First-principles data

Compound, Case, Theory, Remark, Result
6-atom Ni cluster on TiN(111) terminated by a complete F layer at the positions of the next N layer, "most stable cluster geometry obtained, surface reaction not included", r²SCAN+rVV10, "this method missed its lab check; a larger cell may hold a lower, longer shape; rests on an intact structure that is metastable against reacting with the surface; an idealized termination", cluster binding energy per atom vs. separated adatoms on the surface (positive = bound) 1.37 eV; ΔE for detaching one adatom to infinite separation on the surface 2.33 eV; excess energy per atom relative to the bulk metal 2.26 eV; binding energy per atom relative to free atoms (positive = bound) 2.59 eV; energy cost of dividing into two surface-bound clusters with 4 and 2 atoms 3.63 eV; energy cost of dividing into two surface-bound clusters with 3 and 3 atoms 4.20 eV
cluster of 2 Nb atoms on the bare TaC(100) surface, "most stable cluster geometry obtained, surface reaction not included", RPBE, the same calculation in r2SCAN+rVV10 missed its lab check, cluster binding energy per atom vs. separated adatoms on the surface (positive = bound) 0.99 eV; ΔE for detaching one adatom to infinite separation on the surface 1.99 eV; excess energy per atom relative to the bulk metal 1.43 eV; binding energy per atom relative to free atoms (positive = bound) 4.96 eV